Simulation summary

With r²SCAN with semicore states, we obtain for an O atom (bonded to 2 Ga and 2 Zn at 1.87 to 2.10 Å) in Ga-Zn-O in the amorphous phase (Ga:Zn at. ratio 1:2) (no defects, quench #7) (remark: such values missed their lab check; a learned potential made the glass) a ¹⁷O C_Q of -2.70 MHz. With r²SCAN-D4/SMD//B3LYP-D4, we obtain for the aqueous cleavage of the Ga-O bond of Ga(OH)2(H2O)-OSn(OH)3 (a cluster model of an oxide of In, Ga, Zn or Sn, such as IGZO or ITO) by HF2⁻ (3 further explicit waters, etchant at 1 mol/L, a path on which the metal first binds the new group) (remark: this method missed its lab check; the change with temperature is unreliable; the metal has fewer neighbors than in many solids, so may react far more easily than its film; the metal may hold too few waters; ωB97M-V's barriers on metals are below measured ones; forms with a further bridge, which can be much lower, were left out) a log10(k_Eyring/s⁻¹) per bond at 80 °C with 1 mol/L etchant of 7.1. With harmonic transition-state theory on rev-vdW-DF2, we obtain for the reaction Ir(C2H4)2(acac)* → Ir(CH3C(O)CC(CH3)O)(C2H4)2* + H* on Ir(211) precovered with 7.7 O per nm² (1.82 nm² cell, acac: acetylacetonate) (remark: this method missed its lab check on clean surfaces' barriers; may be too fast, as any rise to the separated fragments isn't counted) a log10 of the forward rate coefficient in s⁻¹ at 200 °C of -3.5, a log10 of the forward rate coefficient in s⁻¹ at 300 °C of -0.8, a log10 of the forward rate coefficient in s⁻¹ at 400 °C of 1.1 and a decadic logarithm of the reactive sticking coefficient at 300 °C in the absence of blocking by the layer of -1.5. With HSE06 hybrid DFT, we obtain for interstitial H near the SiO2/Si(110) interface (3.0 Å from interface 2 in a-SiO2, bonded to 1 O for q = +1 and to 1 Si for q = -1) (remark: one site in one model; its rebonding leaves an atom further out short of a bond; the H stays a proton, with its electrons on the stack's own atoms; its depth differs with its charge; this method missed its lab check) an effective correlation energy U_eff at charge state 0 of -0.38 eV. Calculations on a single interstitial Be atom in a-Ta4N (initially placed in the largest voids and relaxed, averaged over sites) with PBEsol on r²SCAN geometries (remark: the same calculation in r2SCAN missed its lab check; a learned potential made the glass; single hops understate the barrier to diffusion) yield a minimum migration energy for one hop of 1.89 eV and a solution energy at the saddle point of the lowest-barrier hop, relative to bulk Be of 1.12 eV. Calculations on chd adsorbed on Mo(110) precovered with 1.1 PhMe per nm² (1.75 nm² cell, chd: 1,3-cyclohexadiene) with r²SCAN+rVV10//rev-vdW-DF2 (remark: the same calculation in rev-vdW-DF2 missed its lab check on clean surfaces) yield a surface binding energy of the adsorbate, E_b (negative if bound) of -2.88 eV. Calculations on TiSi2 [Cmcm] (C49 structure, axes a < c < b, uniaxial tension along [001], other stresses relaxed) with r2SCAN meta-GGA (remark: past the first instability in r2SCAN) yield a transverse strain along [100] at 15% tensile strain of -3.9 %, a transverse strain along [100] at 17.5% tensile strain of -4.7 %, a transverse strain along [100] at 20% tensile strain of -5.5 % and a transverse strain along [100] at 22.5% tensile strain of -6.8 %. With binary-encounter-Bethe (BEB) theory on G0W0 levels//ωB97X-D3(BJ), we obtain for gaseous FeCl2(CO)4 (name: tetracarbonyldichloroiron) (remark: not checked against measurements) a 10 eV total electron ionisation (EI) cross-section of 0.0783 Å², a 12 eV total electron ionisation (EI) cross-section of 0.922 Å², a 15 eV total electron ionisation (EI) cross-section of 3.00 Å², a 20 eV total electron ionisation (EI) cross-section of 6.65 Å², a 30 eV total electron ionisation (EI) cross-section of 13.4 Å² and a 50 eV total electron ionisation (EI) cross-section of 19.6 Å². With PBEsol ΔSCF on r²SCAN+rVV10 geometries, we obtain for a C atom (bonded to H, N and 2 C; one of 2 alike) of intact adsorbed SiH3(NiPr2) on bare cubic TaN(100), distorted (coverage 0.65 per nm²) (remark: not checked against measurements; the thin slab distorts; the surface is metastable, as it has a lower form; the slab is probably too thin, so it may be 0.4 eV off; at best metastable, as a reacted form is lower; the hole is probably overscreened in this small cell) a core-level C 1s binding-energy shift (relative to C bonded to H, N and 2 C in gaseous SiH3(NiPr2), after adding the adsorbate-free surface's work function) of -1.43 eV. Calculations on CH3N(CH2)CH2CH2N(CH3)CH3 adsorbed on Al/Co-terminated CoAl(110) precovered with 2.2 I per nm² (0.91 nm² cell) with RPBE//rev-vdW-DF2 (remark: the same calculation in rev-vdW-DF2 missed its lab check on clean surfaces) yield a formation energy w.r.t. CH4(g) + NH3(g) + H2(g) of 8.07 eV and a ΔΔE_ads vs. clean surface (positive = weaker binding) of 0.25 eV. Calculations on the band of the O-H stretch of hydrogen-bonded OH bonded to Ga and In (one mode per cell) at the reacting site after the step O-SiH2(NEt2)* + H2O → O-SiH2(OH)* + HNEt2 (earlier: SiH2(NEt2)2 binds at O-H and loses NEt2 as HNEt2) on a-InGaZnO4 with 6.9 surface OH sites per nm² (1.2 nm² supercell) with rev-vdW-DF2 (remark: such values missed their lab check in r2SCAN+rVV10; one small patch, and a learned potential made the glass; the product may have lower forms) yield a harmonic normal-mode frequency of 3063 cm^-1. Calculations on an MFM capacitor at 0 V (ferroelectric: tetragonal P4mm PbZr0.5Ti0.5O3 (001), both electrodes: Rh (001)) (17 metal-cation planes, (Zr,Ti)O2-ended, ordered alloy, fcc Rh coherently strained to the film, abrupt and single-domain) with r²SCAN+rVV10 (remark: not checked against measurements; the electrode is strained by up to 6.0%) yield a zero-field out-of-plane polarisation of the structure at the centre of the film of 77.8 μC/cm2, an electric displacement D at the film center of 76.1 μC/cm2 and an out-of-plane strain at the film center relative to bulk with the same in-plane lattice parameters of -0.6 %. Calculations on TiO2 (anatase, 16 f.u.) with In on 1 of the Ti sites and 1 Li in interstitial positions (lowest-energy configuration found, zero stress, space group P1, axes of the ideal anatase cell with a ≤ b) with DFT (PBEsol) (remark: the same calculation in r2SCAN+rVV10 missed its lab check; functionals give different space groups; the cell is polar, so this may be a frozen ferroelectric's response) yield a soft TO mode frequency for E ∥ a of 112 cm^-1, a frequency of the soft mode polarized along b of 60 cm^-1, a soft-mode frequency (E ∥ c) of 301 cm^-1, a Δε_soft/ε_ion along a of 0.13, a soft-mode share of the b-axis lattice permittivity of 0.15 and a soft-mode fraction of the ionic dielectric constant along c of 0.14. Calculations on gaseous SnBr (name: tin monobromide) with binary-encounter-Bethe (BEB) theory on G0W0 levels//ωB97X-D3(BJ) (remark: not checked against measurements) yield a 8 eV total electron ionisation (EI) cross-section of 0.257 Å², a 10 eV total electron ionisation (EI) cross-section of 0.791 Å², a 12 eV total electron ionisation (EI) cross-section of 1.87 Å², a 15 eV total electron ionisation (EI) cross-section of 3.72 Å², a 20 eV total electron ionisation (EI) cross-section of 6.18 Å² and a 30 eV total electron ionisation (EI) cross-section of 8.64 Å². Calculations on the reaction SiI3N(CH3)2* → N(CH3)2* + SiI3* on Si/Ti-terminated Ti5Si3(0001) with optB88-vdW//rev-vdW-DF2 (remark: not checked against measurements; the program warned about an electronic state) yield a reaction energy E_rxn, non-interacting separate adsorbates of -2.52 eV. Calculations on silicon-site copper in zinc-blende SiC (3C polytype, charge 0, spin 3/2, about Td symmetry, nucleus: Si with 4 C at 1.89 Å, 5.34 Å from the atom with the most spin, mean of 12 alike) with HSE06 hybrid DFT yield a N↑ − N↓ in the atom's Voronoi cell of -0.001 electrons and a p-projected spin magnetization within the atom's PAW sphere of -0.001 electrons. With HSE06 hybrid DFT, we obtain for arsenic-site nitrogen adjacent to gallium-site silicon in zinc-blende GaAs (lowest-energy configuration for each charge state) (remark: the pair may not be bound) a change in defect formation energy at -1.5% volumetric strain under hydrostatic deformation, charge state +1, Fermi level at the VBM of -227 meV, a change in defect formation energy at +1.5% volumetric strain under hydrostatic deformation, charge state +1, Fermi level at the VBM of 218 meV, a change in defect formation energy at -2% biaxial strain in the (001) plane, most favorable orientation, charge state +1, Fermi level at the VBM of -279 meV, a change in defect formation energy at +2% biaxial strain in the (001) plane, most favorable orientation, charge state +1, Fermi level at the VBM of 460 meV, a formation enthalpy change of the defect in charge state +1 with uniaxial loading along [110] to -1% strain, preferred orientation, Fermi energy at the valence-band edge of -33 meV and a formation enthalpy change of the defect in charge state +1 with uniaxial loading along [110] to +1% strain, preferred orientation, Fermi energy at the valence-band edge of 109 meV. With r²SCAN+rVV10 on rev-vdW-DF2 geometries, we obtain for an ordered monolayer of the phosphonic acid C8H19O3P (R-PO(OH)2 → RPO3* + H2, R = octyl) on pristine (110) face of NiAl (packing density 3.46 molecules/nm², 2 per supercell) (remark: this kind of calculation missed its lab check; such changes were mostly too negative; the molecules pull a cation off the surface, and may etch it) a WF shift vs. uncoated substrate of -1.89 eV. With HSE06 hybrid DFT, we obtain for interstitial H near the interface of SiO2 on relaxed Si0.25Ge0.75(001) (8.6 Å into the Si0.25Ge0.75 from interface 1, bonded to 1 Ge + 1 Si at charge +1, bonded to 1 Si at charge -1) (remark: one site in one model) a M_tot (spin) for charge state -1 of 0.00 μB, a H–Si bond length, the shortest bond of the H atom, in charge state -1 of 1.602 angstrom and an IAO charge of the H atom, charge state -1 of -0.21 e. With optB86b-vdW on r²SCAN geometries, we obtain for nitrogen-site indium in TiN [Fm-3m] (rich limits from the elemental reference phases or the onset of spontaneous vacancy formation, neglecting secondary compound phases) (remark: not checked against measurements) a defect formation energy of dissolved In, Ti-rich chemical potentials, bulk In reference of 8.17 eV and a defect formation energy of dissolved In, N-rich chemical potentials, bulk In reference of 10.69 eV. Calculations on Li dissolved in AlRh [Pm-3m] (rich limits from the elemental reference phases or the onset of spontaneous vacancy formation, neglecting secondary compound phases) with r2SCAN meta-GGA (remark: this method missed its lab check; this route is in doubt) yield an equilibrium E_a for Rh-vacancy-assisted diffusion from the ground-state site, Rh-rich of 8.45 eV and a Q (V_Rh mechanism, equilibrium, Al-rich, from the most stable site) of 3.51 eV. Calculations on the oxidative addition Pt(PF3)3(g) + HI(g) → PtHI(PF3)3(g) with transition-state theory with Eckart tunneling on PBE0-D3(BJ)//ωB97X-D3(BJ) (remark: the same calculation in ωB97M-V missed its lab check on rates; a lower saddle may exist; part of the path wasn't followed, so the barrier may be higher; overstated, as the saddle lies below the reactants; may be far slower at low pressure) yield a log10 rate constant (cm3 molecule-1 s-1, 100 °C, high-P limit) of -10.8, a log10 rate constant (cm3 molecule-1 s-1, 200 °C, high-P limit) of -11.3, a log10 rate constant (cm3 molecule-1 s-1, 300 °C, high-P limit) of -11.6 and a log10 rate constant (cm3 molecule-1 s-1, 400 °C, high-P limit) of -11.8. With r²SCAN ΔSCF on HSE06 geometries, we obtain for a Si atom (bonded to 1 H at 1.49 Å, 2 O at 1.63 Å and 1 Ge at 2.46 Å; bonded to the added H; 0.5 Å into the amorphous SiO2 from the Si0.75Ge0.25/SiO2 interface at the channel's upper face) at interstitial H (charge 0; spin moment 1 μB; 1.4 Å into the amorphous SiO2 from the Si0.75Ge0.25/SiO2 interface at the channel's upper face) in a stack of HfO2/SiO2 on Si0.75Ge0.25(001) strained to Si (remark: atoms' shifts narrowly missed their lab check; one small model of the interface; the alloy is an ordered stand-in; the mean of any spin-split line; the frozen core made Si's shifts 12% too large in test molecules) a XPS binding-energy shift of Si 2p from the same atom's defect-free value of 0.15 eV. With r²SCAN+rVV10, we obtain for zinc-site germanium in ZnMgSe2 [P-4m2] (ordered alloy) a d_NN(Ge–Se) at q = +2 of 2.38 angstrom and a Δr(Ge) from the lattice site, q = +2 of 0.01 angstrom.